Task: estimate the PET-MAD-S 1.6 (machine-learned potential) result for MoSiC2 (space group R3m).
Answer: Hill-averaged shear modulus GH 108.5 GPa, modulus of elasticity (Hill average) 278.3 GPa, second-order elastic constant C11 387.8 GPa, second-order elastic constant C12 127.0 GPa, second-order elastic constant C13 115.0 GPa and second-order elastic constant C33 435.1 GPa

Task: estimate the MACE-MPA-0 (machine-learned potential) result for WFe2Al (space group Fm-3m) (fixed NbFe2Al cell).
Answer: Hill-averaged shear modulus GH 83.71 GPa, modulus of elasticity (Hill average) 216.6 GPa, second-order elastic constant C11 244.0 GPa, second-order elastic constant C12 140.8 GPa, second-order elastic constant C44 115.8 GPa and polycrystalline Poisson's ratio ν (Hill average) 0.294

Q: What does PET-MAD-S 1.6 (machine-learned potential) give for Li4CuAsF3 (space group P6/mmm)?
A: The Hill-averaged shear modulus GH is 17.57 GPa, the modulus of elasticity (Hill average) is 46.37 GPa, the second-order elastic constant C11 is 68.93 GPa, the second-order elastic constant C12 is 25.01 GPa, the second-order elastic constant C13 is 22.24 GPa and the second-order elastic constant C33 is 117.8 GPa.

Task: estimate the PET-OMAD-S (machine-learned potential) result for HfSc3 (space group P-6m2).
Answer: Hill-averaged shear modulus GH 29.69 GPa, modulus of elasticity (Hill average) 75.90 GPa, second-order elastic constant C11 98.17 GPa, second-order elastic constant C12 38.43 GPa, second-order elastic constant C13 35.87 GPa and second-order elastic constant C33 97.23 GPa

Task: estimate the PET-OMat-S (machine-learned potential) result for PdIn4 (space group C2/m).
Answer: Hill-averaged shear modulus GH 5.24 GPa, modulus of elasticity (Hill average) 14.98 GPa, polycrystalline Poisson's ratio ν (Hill average) 0.429, longitudinal wave speed cL in a polycrystal 2.333 km/s, polycrystalline transverse sound velocity 0.820 km/s and θD from elastic constants 96.06 K

Q: What does MACE-MPA-0 (machine-learned potential) give for ordered LaIn0.5Ga0.5O3 (space group R3)?
A: The Hill-averaged shear modulus GH is 36.48 GPa, the modulus of elasticity (Hill average) is 99.66 GPa, the second-order elastic constant C11 is 196.5 GPa, the second-order elastic constant C12 is 116.4 GPa, the second-order elastic constant C13 is 84.73 GPa and the second-order elastic constant C33 is 164.0 GPa.

Task: estimate the PBE result for SnO2 (space group P3221).
Answer: Hill-averaged shear modulus GH 6.60 GPa, modulus of elasticity (Hill average) 17.36 GPa, second-order elastic constant C11 20.19 GPa, second-order elastic constant C12 11.51 GPa and second-order elastic constant C13 9.83 GPa
In the lab, SnO2 (P42/mnm) shows a shear modulus of 101.7 GPa and a Young's modulus of 236 GPa (298 K).

Q: What does MACE-MPA-0 (machine-learned potential) give for GaAlS3 (space group R-3c)?
A: The Hill-averaged shear modulus GH is 30.22 GPa, the modulus of elasticity (Hill average) is 79.58 GPa, the second-order elastic constant C11 is 141.8 GPa, the second-order elastic constant C12 is 73.55 GPa, the second-order elastic constant C13 is 35.45 GPa and the second-order elastic constant C33 is 100.7 GPa.

Task: estimate the Stillinger-Weber (force field) result for zinc-blende cadmium selenide (space group F-43m) (fixed HgSe cell).
Answer: Hill-averaged shear modulus GH 30.66 GPa, modulus of elasticity (Hill average) 76.62 GPa, second-order elastic constant C11 84.27 GPa, second-order elastic constant C12 34.29 GPa, second-order elastic constant C44 35.15 GPa and polycrystalline Poisson's ratio ν (Hill average) 0.249
When CdSe (F-43m) is measured, the Young's modulus is 53 GPa (film, on GaSb (211)B substrate, nanoindentation). When unstrained CdSe (P63mc) is measured, the shear modulus is 15.3 GPa and the Poisson's ratio is 0.37.

Task: estimate the MACE-MPA-0 (machine-learned potential) result for Sr2AlNbO6 (strontium aluminum niobate) (space group P4/mmm).
Answer: Hill-averaged shear modulus GH 97.29 GPa, modulus of elasticity (Hill average) 242.2 GPa, second-order elastic constant C11 316.9 GPa, second-order elastic constant C12 93.99 GPa, second-order elastic constant C13 95.06 GPa and second-order elastic constant C33 235.2 GPa

Task: estimate the SevenNet-l3i5 (machine-learned potential) result for Fe5Mo3 (space group Im-3m).
Answer: Hill-averaged shear modulus GH 77.16 GPa, modulus of elasticity (Hill average) 208.6 GPa, second-order elastic constant C11 285.7 GPa, second-order elastic constant C12 208.7 GPa and second-order elastic constant C44 122.5 GPa

Task: estimate the MACE-MPA-0 (machine-learned potential) result for TiZr2NbSi8 (space group Pmm2).
Answer: Hill-averaged shear modulus GH 94.08 GPa, modulus of elasticity (Hill average) 231.8 GPa, polycrystalline Poisson's ratio ν (Hill average) 0.232, longitudinal wave speed cL in a polycrystal 7.467 km/s, polycrystalline transverse sound velocity 4.411 km/s and θD from elastic constants 581.3 K